Simulation summary

At the harmonic transition-state theory on rev-vdW-DF2 level, the reaction AlH2* → AlH* + H* on Al/Ru-terminated RuAl(110) (remark: this method missed its lab check on barriers) shows a decadic logarithm of the forward rate coefficient in s⁻¹ at 200 °C of 12.9, a decadic logarithm of the forward rate coefficient in s⁻¹ at 300 °C of 13.0, a decadic logarithm of the forward rate coefficient in s⁻¹ at 400 °C of 13.0 and a common logarithm of the rate constant of the back reaction in s⁻¹ per site, at 300 °C and unit coverages of 11.8.
According to r2SCAN, Br migration by the interstitial mechanism in TaC in Fm-3m (at rest Br takes a site of C and pushes that atom out, at the highest saddle for diffusion in three dimensions, Br next to 4 C and 4 Ta) has a lower Br vibrational frequency ħω normal to the jump path in a rigid host lattice of 42 meV and an upper local-mode energy ħω_⊥ of bromine transverse to the path (frozen host) of 42 meV.
At the optB88-vdW//rev-vdW-DF2 level, the CCHCHCCHC* → CHCHCCHC* + C* step on the mixed Mo/Si-terminated (110) surface of tetragonal MoSi2 (remark: not checked against measurements) shows a reaction energy relative to isolated adsorbed species, without coadsorbate interactions of 0.49 eV.
At the ωB97X-D3(BJ) level, gas-phase silyl group transfer between YCl3 and Si2Cl6 producing Y(SiCl3)Cl2 and SiCl4 shows a length of the first reactant's yttrium–chlorine bond undergoing reaction of 2.43 Å, a Mayer bond index for the Y-Cl bond that reacts in the first reactant of 1.02, a q(Y) (Hirshfeld, reactant 1) of 0.87 e, a length of the reacting Si–Si bond in the second reactant of 2.31 Å, a Mayer bond order of the reacting Si–Si bond in the second reactant of 0.90 and a second reactant's Hirshfeld charge on the reaction-site silicon atom of 0.24 e.
According to HSE06 on r2SCAN geometries, an O atom (bonded to 3 In; 2.91 Å from the defect) at an O vacancy with one H 2.2 Å away (charge -1; as H on metal; the missing O was bonded to 3 In and 1 Ga; the metals nearest to the vacant site are Ga at 1.6 Å, In at 2.2 Å, In at 2.5 Å, In at 2.5 Å and Ga at 3.4 Å) in a-InGaZnO (In:Ga:Zn = 2:1:2) (remark: such values missed their lab check; a learned potential made the glass; it may ionize in a larger cell; metals trap two of the electrons, and in HSE06 such forms are almost never as stable as charge +1) has a ¹⁷O C_Q of 6.30 MHz.
At the r2SCAN level, one additional Br atom incorporated in an amorphous MoN matrix (in one cell, at the most stable site, with nearby atoms Mo 2.63, Mo 2.63, Mo 2.72, N 2.98, N 3.00 Å away) (remark: a most stable site has a host atom moved to another place, and a lower one may have been missed; a learned potential made the glass) shows a wavenumber of the lowest of three localised bromine modes in a rigid host of 109 cm^-1, a second-highest of the three vibrational frequencies of Br in the frozen host of 135 cm^-1 and a vibrational frequency ν_max of Br (highest of 3 modes, fixed host) of 203 cm^-1.
According to r2SCAN ΔSCF on r2SCAN+rVV10 geometries, a Cl atom (bonded to Si) of intact adsorbed SiHCl3 on hydroxylated (-111) face of monoclinic-phase ZrO2 bearing 4.5 bridging OH groups per square nanometer (0.75 nm⁻² coverage) (remark: its lab check passed, but had no case like this; at best metastable, as a reacted form is lower; a bond of the surface opens) has a Cl 2p3/2 core-level binding energy (CLBE, from the surface's pre-adsorption vacuum level, aligned to one measured peak) of 203.14 eV.
At the ωB97M-V//ωB97X-D3(BJ) level, the gas-phase dissociation CrO2(NEtMe)2⁻ → CrO(NEtMe)2⁻ + O (remark: not checked against measurements; the double hybrid and the other functionals disagree) shows a ΔE_diss(0 K) of 5.27 eV.
At the RPBE level, a threefold As with two Ga and one As neighbour, carrying a dangling bond, near the interface of Al2O3 on As-terminated GaAs(001) (1.2 Å into the GaAs from interface 1, the upper As-terminated (001) face of GaAs against Al2O3, total charge 0, reaction: among the atoms of As• + HCl, a step that breaks Cl-H and forms As-H) (remark: one path at one site in one model; not checked against measurements) shows a ΔE = E_final − E_initial of -1.51 eV.
At the HSE06 level, a boron–silicon defect pair (B(Al)–Si(Al)) in wurtzite aluminium nitride in P63mc, #186 (charge 0, spin 1/2, about C1 symmetry, nucleus: B with 3 N at 1.59 Å and 1 Al at 2.46 Å, part of the defect and with the most spin) (remark: in a test radical the isotropic part was over 25% off the all-electron value) shows an isotropic component of the boron-11 hyperfine interaction of 99.3 MHz and a b(¹¹B) (A∥ = a + 2b) of 32.9 MHz.
At the r2SCAN+rVV10 level, the β-Si3N4(10-10) surface bearing 4.5 NH2 and 4.5 NH per nm², with 1.5 HF per nm² adsorbed (1.32 nm² slab cell) shows a mean net atomic charge (Bader) of added F with 1 Si neighbors of -0.89 e and a mean length of the F-Si bonds formed by added F with Si coordination number 1 of 1.618 Å.
At the ωB97M-V//ωB97X-D3(BJ) level, the gas-phase dissociative electron attachment e⁻ + PCl2(hmds) → PCl(hmds) + Cl⁻ (hmds: bis(trimethylsilyl)amido) (remark: not checked against measurements) shows a thermodynamic energy threshold E_thr at 0 K of -0.14 eV.